Calculations on the reaction RuCp2* → Ru(cyclo[CCHCHCHCH])(Cp)* + H* on Ru(0001) precovered with 10.1 H per nm² (1.59 nm² cell) with RPBE//rev-vdW-DF2 (remark: the search may have missed a lower arrangement of the layer; any barrier to entering the layer is left out) yield a saddle-point energy with respect to the gaseous reactant of 0.90 eV.
Calculations on NH₃* → NH₂* + H* on Cp-precovered Mo(110) (2.3 Cp/nm²) (1.75 nm² surface supercell) with RPBE//rev-vdW-DF2 (remark: any barrier to entering the layer is left out) yield a saddle-point energy with respect to the gaseous reactant of 0.63 eV.